Calculations on an N DB (backed by 2 Ga + 1 Al) near the Al2O3/Al0.25Ga0.75N(0001) interface (1.3 Å inside Al0.25Ga0.75N from interface 2, Al2O3/Al0.25Ga0.75N on the (000-1) N face) with r2SCAN meta-GGA (remark: one site in one model; the same calculation in HSE06 failed its lab check on Si and SiC) yield a defect transition level (0/-1) above EV of Al0.25Ga0.75N of 1.04 eV.

Calculations on interstitial H near the SiO2/Al0.25Ga0.75N interfaces on both polar faces (4.8 Å into the Al0.25Ga0.75N from interface 2, the N face, (000-1), of Al0.25Ga0.75N against SiO2, bonded to 1 N at charge +1, bonded to 2 Al + 1 Ga at charge -1) with r2SCAN meta-GGA (remark: one site in one model; one charge is only metastable; the same calculation in HSE06 missed its lab check) yield a defect transition level (+1/0) above EV of Al0.25Ga0.75N of 3.31 eV.

Calculations on interstitial H near the interface of Si3N4 on the polar faces of Al0.25Ga0.75N (3.6 Å into the Al0.25Ga0.75N from interface 1, the metal face, (0001), of Al0.25Ga0.75N against Si3N4, bonded to 1 N at charge +1, bonded to 1 Al + 2 Ga at charge -1) with HISS (remark: one site in one model; its depth differs with its charge; the same calculation in HSE06 missed its lab check) yield a defect transition level (+1/-1) above EV of Al0.25Ga0.75N of 3.45 eV.